NiVO4 (Imma), +2.4% isotropic strain within the (001) plane | r²SCAN | largest local spin magnetic moment μ_spin 0.927 μB | energy relative to the unstrained structure 18.01 meV/atom | average in-plane stress (σxx + σyy)/2 (tensile > 0) 12.03 GPa